Compound; Case; Functional; Remark; XPS chemical shift ΔEb of the Ga 2p level relative to its mean in the defect-free film [eV]
low-density amorphous structure of InGaZnO₄ at 4.75 grams per cubic centimetre; "Ga atom (neighbours O at 1.82, 1.84, 1.87 and 1.88 Å; nearest metal Zn at 2.81 Å), defect-free, melt-quenched sample 4"; LAK ΔSCF on r2SCAN geometries; "not checked against measurements; a learned potential made the glass"; -0.08